First-principles data

- TiSi (titanium monosilicide) in Fm-3m, (110)-oriented surface, d_slab = 10.7 Å: PBE WF 4.2 eV
- CuS2 (copper disulfide) in Pa-3, (001)-oriented surface, d_slab = 11.6 Å: PBE WF 5.2 eV
- Cu1 O2 Zn1, (110) slab, approximately 8 Å in thickness, {110}-oriented in the parent tetragonal frame, germanium in place of the outermost copper: optB88-vdW (remark: doubtful: the run may have ended in a false, metastable or unconverged electronic or spin state) WF 5.0 eV
- Al2 Ni1 Ru1(110) in P4/mmm, d_slab = 6.3 Å: PBE WF 4.8 eV
- WSi2 (tungsten disilicide), (0001) slab, thickness ≈ 9 Å, V substituted for the outermost W: PBEsol WF 4.2 eV
- Sn1 Ti3(111) in Pm-3m, d_slab = 7.2 Å: PBE WF 4.2 eV
- ZrS, (10-10) film, about 12 Å thick, with Se for the outermost S: HSE06 WF 3.8 eV
- Ca2 Ge1 Sn1, (010) slab, thickness: approx. 9 Å, indexing: ordered cell: PBEsol WF 3.5 eV
- B2 MgLa in Pm-3m, (110) surface, 8.4 Å film: PBE WF 3.2 eV
- WMo3Se2Te6 in Pm, sheet, 1 layer: PBE+D3(BJ) (remark: doubtful) WF 4.8 eV
- rock-salt scandium monocarbide(001), d_slab = 9.3 Å: BLYP WF 3.5 eV
- Bi1 Ge1 Sb1 Te4, substitutional Si on the Sb site in a sheet, site fraction 1/4: PBE (remark: doubtful) WF 5.0 eV